Simulation summary

Compound, Symmetry, Functional, Compression modulus [GPa], expt.
KLiPb2S3, "Cm, No. 8", DFT (r2SCAN), 8, -
Hg3Cd5S7Se, "P3m1, No. 156", Stillinger-Weber (force field), 62, -
Sc3FeN, "Pm-3m, No. 221", DFT (PBEsol), 111, -
CsBe4As3, P4/mmm, DFT (PBEsol), 49, -
PdMn, "P4/mmm, No. 123", DFT (r2SCAN), 138, -
Rb2NaCoH6, P-3m1, DFT (PBEsol), 14, -
CO2, "P4_2/mnm, No. 136", vdW-DF-cx, 5, "CO2 (I, Pa-3): bulk modulus 6.1 GPa"
Pd2NiSn, P4/nmm, hybrid DFT (HSE06), 170, -